First-principles data

Cu2Ge2SSe3 (space group Cmmm) by DFT-r2SCAN => mass density 6.119 g/cm^3, mean nearest-neighbour (NN) spacing 2.567 angstrom, lattice parameter a 7.542 angstrom, length of lattice vector b 10.33 angstrom, cell parameter along the c axis 3.771 angstrom, ⟨d⟩ from the Cu site to its 6 NNs 2.639 angstrom
FSe2 (space group C2/m) by rev-vdW-DF2 (remark: without LO-TO splitting) => highest optical phonon frequency at Γ 292 cm⁻¹
VPtSSe3 (space group P3m1), on the lattice of TaPtSSe3 by HSE06+D3(BJ) => computed bandgap energy 0.00 eV
C14H14Cl2HgN2O (space group P-1) by DFT-r2SCAN (remark: doubtful) => effective mass of electrons 3.69 m0
In2O5Pb3Se (space group P4/mmm) by DFT-PBEsol (remark: without LO-TO splitting) => highest optical phonon frequency at Γ 665 cm⁻¹
C2CsCu (space group P4/mmm), lattice fixed to that of RbCuC2 by MGGAC (remark: doubtful) => hole eff. mass (directional harmonic avg.) 0.799 m0
CdZnTe2 (space group R3m), -3% biaxial strain in the (0001) plane, other dimensions held by HSE06@PBE => computed bandgap energy 1.74 eV
beta-CCuNS (space group P63mc), under uniaxial strain of -3% in the [11-20] direction by mBEEF => hole eff. mass (directional harmonic avg.) 0.965 m0
Ti7In4 (space group R-3m), +0.5% uniaxial strain along [0001] by BEEF-vdW (remark: doubtful) => largest on-site spin moment 0.572 μB
nickel hexathiohypodiphosphate (NiPS3) (space group C2/m) by r²SCAN+rVV10 => minimum first-shell distance around Ni 2.443 angstrom, maximum first-shell bond length around nickel 2.448 angstrom
BiMn2Na3O6 (space group C2) by rMS-RPBEl => computed smallest valence-to-conduction band gap at the same k-point 1.487 eV
UAuCu4 (space group F-43m) by DFT-PBEsol (remark: doubtful: a reported test of magnetic order or of stability may not show what is said of it) => net spin moment 0.20 μB/atom